First-principles data

Formula	Space group	Case	Functional	Result
TaWN2	Pmm2	point defect Hf_W, 25% hafnium, +1% biaxial epitaxial strain on (010), i.e. {11-20} referred to the hexagonal parent cell	LDA	density of electronic states g(E) within roughly 0.4 eV on either side of the Fermi level 0.267 states/eV per atom
SrCaPBr(110) surface	P4/mmm	t_film = 12.3 Å	SevenNet-l3i5 (machine-learned potential)	surface energy per unit area 0.3 J/m²
HfSnS4	Imma	-	LAK	orientationally averaged effective hole mass (harmonic average) 0.781 m0
cubic BAs	F-43m	(110) surface, 6.7 Å film	PBE	conduction band minimum below the vacuum level 4.8 eV